First-principles data

## 4H-SiC (P6₃mc), Ruᵢ defect, 4H polytype, charge +1, spin 1/2, about Cs symmetry, nucleus: C with 4 Si at 1.84 to 2.02 Å and 1 Ru at 2.21 Å, 2.21 Å from the atom with the most spin
r2SCAN on HSE06 geometries results
remark: in a test radical the isotropic part was over 25% off the all-electron value
isotropic ¹³C hyperfine coupling a: 16.1 MHz
axial ¹³C hyperfine coupling b (A∥ = a + 2b): 3.22 MHz

## interstitial H near the interface of HfO2/SiO2 on Si(001), 2.0 Å into the amorphous HfO2 from interface 3, the second interface of SiO2 with HfO2, bonded to 1 O at charge +1, bonded to 2 Hf at charge -1
r²SCAN results
remark: one site in one model; its depth differs with its charge; the same calculation in HSE06 missed its lab check
transition level above valence band of Si (+1/-1): 0.08 eV

## reaction Ru(cymene)(tmm)* → Ru(cymene)* + tmm* on Ru(0001) precovered with 7.5 CO per nm², 1.59 nm² cell, cymene: p-cymene, tmm: trimethylenemethane
harmonic transition-state theory on r2SCAN+rVV10//rev-vdW-DF2 results
remark: the same calculation in rev-vdW-DF2 missed its lab check on clean surfaces' barriers; the path may rise further; any barrier to entering the layer is left out; only an estimate, as no saddle converged; may be too fast, as any rise to the separated fragments isn't counted
log10 of the reaction probability per collision from the gas (300 °C, if the layer doesn't block it): 0.0

## solid Al(C14H23N2O2)(Me)2 (C14H23N2O2 has SMILES CC(C1=NC(C(C)C)CO1)=C1[N-]C(C(C)C)CO1), molecular crystal, space group P212121, 8 formula units per primitive cell
PBE0-D4//rev-vdW-DF2 results
remark: the same calculation in rev-vdW-DF2 missed its lab check on differences between like compounds
static sublimation energy (no vibrations): 103.3 kJ/mol
sublimation enthalpy at 298 K (estimated as the static energy minus 2RT): 98.4 kJ/mol
D4 dispersion part of the static sublimation energy: 111.0 kJ/mol

## RhSi (Pnma), Osᵢ migration, axes b < a < c
r²SCAN results
remark: not checked against measurements
migration barrier (along [010]): 1.60 eV
migration barrier (within the (001) plane): 2.48 eV
migration barrier (in all three dimensions): 2.54 eV
solution energy at the highest saddle (against bulk Os): 5.19 eV
energy of the true interstitial above the lowest form, where it takes a host atom's site: 0.54 eV
migration barrier as a true interstitial, never resting on a host atom's site: 1.83 eV

## single interstitial Ni atom in a-La₂Si₂O₇, charge +2, mean over cells' lowest sites
r²SCAN results
remark: a learned potential made the glass
Bader charge of Ni: 1.14 e
net spin moment: 1 μB

## luzonite Ga₀.₇₅Al₀.₂₅As (P-43m), Rh_Ga defect, an ordered alloy
r2SCAN with HSE06 band edges results
remark: unreliable, as a larger cell changes the relaxation energy greatly
relaxation energy (hole capture at charge -1): 0.16 eV
mean phonon energy (hole capture at charge -1): 22 meV

## Rh (Fm-3m), cleavage along a (111) plane doped with S at Rh sites, 4.0 S per nm² or 1 per 4 primitive cells of the plane, neutral cell, cut between atomic planes 2.19 Å apart
PBEsol on rescaled r2SCAN geometries results
remark: not checked against measurements; may be of another magnetic state
change in the rigid work of separation per S atom (from the pure crystal's): -1.59 eV
peak traction (in rigid separation, estimated at r2SCAN's peak opening): 29.9 GPa
relative change in the peak traction (from the pure crystal's, estimated at r2SCAN's peak opening): -21.1 %

## hexagonal La₂O₃, nearest-neighbor Zr_La–Oᵢ pair, charge +2, spin 1/2, about C1 symmetry, nucleus: O with 4 La at 2.37 to 2.40 Å, 2.76 Å from the atom with the most spin
PBEsol on HSE06 geometries results
isotropic ¹⁷O hyperfine coupling a: -4.45 MHz
axial ¹⁷O hyperfine coupling b (A∥ = a + 2b): -7.90 MHz
quadrupole coupling eQVzz/h of ¹⁷O: -0.61 MHz
net spin on the atom (in its Voronoi cell): 0.051 electrons

## cubic ZnTe, Feᵢ defect
DD-RSH-CAM results
remark: a lower state may be missing; spin-orbit coupling matters here, and is left out; less sure for a partly filled d or f shell; this method missed its lab check
transition level above valence band (+2/+1): 1.29 eV
transition level below conduction band (+2/+1): 1.52 eV

## β-PbF₂ (111) facet, reaction PbCl* + F* + SiCl4(g) → PbCl2* + SiFCl3(g) at a top Pb atom (originally bonded to 7 F), 1.35 nm² cell
HSE06-D3(BJ)//r2SCAN+rVV10 results
remark: not checked against measurements; may include a rearrangement of the surface
reaction energy of the ligand's uptake: -0.92 eV

## bare W(110), C atom (in C8H13Pt; bonded to H and 2 C) of reacted Pt(MeCp)Me3 (split into C8H13Pt (on W) and CH3 (on W)), coverage 0.88 per nm²
RPBE ΔSCF on r2SCAN+rVV10 geometries results
remark: not checked against measurements; other products may be lower
core-level C 1s binding-energy shift (relative to C bonded to H, 2 C and Pt in gaseous Pt(MeCp)Me3, a mean over 2 such atoms, after adding the adsorbate-free surface's work function): -1.88 eV

## pristine bixbyite-type Y₂O₃(111), Hf atom (in Cl3Hf; bonded to 3 Cl, and to 3 O of the surface) of reacted HfCl4 (split into Cl3Hf (on O and Y) and Cl (on Y)), coverage 0.52 per nm²
PBEsol ΔSCF on r2SCAN+rVV10 geometries results
remark: not checked against measurements; other products may be lower; less sure for a transition metal in a compound
core-level Hf 4f7/2 binding-energy shift (relative to Hf bonded to 4 Cl in gaseous HfCl4): -3.32 eV

## Si3Ge (P-4m2) with Te on 3.12% of the Ge sites (3.8×10²⁰ cm⁻³), ordered alloy, periodic array of neutral dopants, at the undoped r2SCAN lattice, no spin-orbit coupling
r²SCAN results
remark: the same calculation in HSE06 missed its lab check
optical effective mass along c (undoped host with as many electrons in rigid bands): 0.426 m_e
optical effective mass perpendicular to c (undoped host with as many electrons in rigid bands): 0.453 m_e

## slab of GaN with Si₃N₄-covered polar faces, N atom (bonded to 1 Si at 1.94 Å and 3 Ga at 1.98 to 2.12 Å; 1.9 Å from the defect's centre; 0.6 Å into the GaN from the interface at the N face (000-1) of GaN) at a Si dangling bond (backed by three N) (charge +1; 0.6 Å into the amorphous Si3N4 from the interface at the N face (000-1) of GaN) in a stack
HSE06 ΔSCF results
remark: atoms' shifts narrowly missed their lab check; one small model of the interface
core-level N 1s binding-energy shift (relative to the mean line inside the GaN without the defect): 0.94 eV

## Cl-terminated m-HfO₂(-111) (9.2 Cl nm⁻²), reaction Hf* + 4 Cl* + 4 iPrOH(g) → Hf vacancy + Hf(OiPr)4(g) + 4 HCl(g) at a top Hf atom (originally bonded to 4 O and 3 Cl), 1.31 nm² cell
rev-vdW-DF2//r2SCAN+rVV10 results
remark: r2SCAN+rVV10 missed its lab check on which materials etch; includes the strain of a crowded layer; may include a rearrangement of the surface
overall reaction energy per atom removed: 1.62 eV